Simulation summary

According to LDA, tetragonal Bi2Zn in I4/mmm, #139 (remark: doubtful) has an average Fermi velocity of 9.936 10⁵ m/s.